First-principles data

corundum-type titanium(III) oxide (11-23) by r2SCAN → work function 2.9 eV; vs experimental value: Ti2O3 (R-3c): work function = 3.9 eV (single crystal, (10-12) face, UHV cleaved)